Simulation summary

We ran PBE+D3(BJ) on a 2D sheet of gallium monotelluride (2L, θ = 180°, Te-over-hollow registry) and found that its electron affinity is 3.94 eV.

When a 2D sheet of dibismuth triselenide is calculated with PBE+D3, the electron affinity is 5.07 eV.

When Ga3AlN2SbP (#8) (periodic 1/1 multilayer) is calculated with GGA-PBEsol, the volume is 17.3 Å³ per atom.

When LiLaCdSbAs (#47) (periodic 2/2 multilayer) is calculated with r2SCAN meta-GGA, the density is 6.262 g/cm³, the mean distance to the nearest neighbour is 2.907 Å, the lattice constant a is 4.218 Å, the lattice constant b is 6.683 Å, the lattice constant c is 17.12 Å and the mean distance from As to its 5 nearest neighbours is 2.834 Å.